We ran r²SCAN on HfInB (0001) (P-3m1) and found that its surface energy σ is 0.4 J/m2. When SrCCl (0001) (P-3m1) is calculated with r2SCAN+rVV10, the surface energy σ is 0.1 J/m2. We ran r2SCAN+rVV10 on the (0001) surface of Sr2Bi2S5 (P-3m1) and found that its surface energy σ is 0.1 J/m2. We ran r²SCAN on the (01-12) surface of Th3C2N (P-3m1) and found that its surface energy σ is 0.9 J/m2. When the (11-21) surface of La3Ni2IrAl3 (P-62m) (no spin) is calculated with r²SCAN, the surface energy σ is 1.1 J/m2. When Ni9Sn2Bi2 (001) (I4mm) is calculated with r²SCAN, the surface energy σ is 0.2 J/m2. We ran GGA-PBE on V3Pt (221) (Pm-3m) and found that its surface energy σ is 2.4 J/m2. We ran r²SCAN on HoRh2Ge2 (001) (I4/mmm) and found that its surface energy σ is 1.3 J/m2.